| Formula | System | Theory | Remark | H–I distance between the reacting atoms in the transition state [Å] | Hf–O distance between the reacting atoms in the transition state [Å] | O–H distance between the reacting atoms in the transition state [Å] | Hf–I distance between the reacting atoms in the transition state [Å] |
|---|---|---|---|---|---|---|---|
| amorphous SiO2 with 4.1 OH per nm² | reaction O-H* + HfI4 → O-HfI3* + HI at a full inhibitor layer of acetic acid (bound by AcOH + OH* → C2H3O2* + H2O; 3.4 per nm²), 1.45 nm² cell | r²SCAN+rVV10 | an unconfirmed saddle; one patch of a glass that a learned potential made; the slab has a lower form | 3.96 | 2.46 | 0.96 | 4.76 |